* monoclinic Ag3Au7 (C2/m), Cd dopant on an Ag site (next to 2 Ag and 10 Au), 16.7% Cd doping: r2SCAN+SOC (remark: doubtful: the k-mesh, or the interpolation on it, may be too coarse) DOS within ~0.4 eV of EF 0.257 states/eV per atom
* Au4In3Sn2Sb (P3m1), neutral Au vacancy (next to 1 Au, 4 In and 3 Sn), 30-atom cell: PBEsol DOS within ~0.4 eV of EF 0.403 states/eV per atom